When gaseous MoF2Cl4 (name: tetrachlorodifluoromolybdenum) is calculated with ωB97M-V//ωB97X-D3(BJ), the Mo 4d weight in the excess-electron MO of the relaxed anion is 57 %, the Cl 3p weight in the excess-electron MO of the relaxed anion is 40 % and the rms radius of the added electron's orbital at the anion equilibrium geometry is 1.8 Å.
We ran ωB97M-V//ωB97X-D3(BJ) on gaseous Mo(OAc)3 (name: tris(acetato)molybdenum) and found that its Mo 4d weight in the excess-electron MO of the relaxed anion is 75 %, its O 2p weight in the excess-electron MO of the relaxed anion is 14 %, its Mo 5s weight in the excess-electron MO of the relaxed anion is 6 % and its rms radius of the added electron's orbital at the anion equilibrium geometry is 1.5 Å.
We ran ωB97M-V//ωB97X-D3(BJ) on gaseous Mo(OMe)4 (name: tetramethoxomolybdenum) (remark: a ground state's spin is unsure) and found that its Mo 4d weight in the excess-electron MO of the relaxed anion is 68 %, its O 2p weight in the excess-electron MO of the relaxed anion is 25 % and its rms radius of the added electron's orbital at the anion equilibrium geometry is 1.6 Å.
When gaseous Mo(SiH3)F5 (name: pentafluoro(silyl)molybdenum) is calculated with ωB97M-V//ωB97X-D3(BJ), the Mo 4d weight in the excess-electron MO of the relaxed anion is 70 %, the F 2p weight in the excess-electron MO of the relaxed anion is 24 %, the fraction of the relaxed anion's excess-electron orbital outside the occupied free-atom shells is 5 % and the rms radius of the added electron's orbital at the anion equilibrium geometry is 1.3 Å.
When gaseous MoCl5(OMe2) (name: pentachloro(dimethyl ether)molybdenum) is calculated with ωB97M-V//ωB97X-D3(BJ), the Mo 4d weight in the excess-electron MO of the relaxed anion is 65 %, the Cl 3p weight in the excess-electron MO of the relaxed anion is 32 % and the rms radius of the added electron's orbital at the anion equilibrium geometry is 1.7 Å.
When gaseous MoCpBr (name: bromo(cyclopentadienyl)molybdenum) is calculated with ωB97M-V//ωB97X-D3(BJ), the Mo 4d weight in the excess-electron MO of the relaxed anion is 66 %, the Mo 5s weight in the excess-electron MO of the relaxed anion is 26 % and the rms radius of the added electron's orbital at the anion equilibrium geometry is 1.7 Å.
When gaseous MoO2Cl2(NMe3) (name: dichlorodioxo(trimethylamine)molybdenum) is calculated with ωB97M-V//ωB97X-D3(BJ), the Mo 4d weight in the excess-electron MO of the relaxed anion is 62 %, the O 2p weight in the excess-electron MO of the relaxed anion is 20 %, the Cl 3p weight in the excess-electron MO of the relaxed anion is 12 %, the fraction of the relaxed anion's excess-electron orbital outside the occupied free-atom shells is 5 % and the rms radius of the added electron's orbital at the anion equilibrium geometry is 1.6 Å.
We ran ωB97M-V//ωB97X-D3(BJ) on gaseous Mo(NtBu)2H2 (name: bis(tert-butylimido)dihydridomolybdenum) and found that its Mo 4d weight in the excess-electron MO of the relaxed anion is 73 %, its N 2p weight in the excess-electron MO of the relaxed anion is 15 %, its H 1s weight in the excess-electron MO of the relaxed anion is 4 % and its rms radius of the added electron's orbital at the anion equilibrium geometry is 1.6 Å.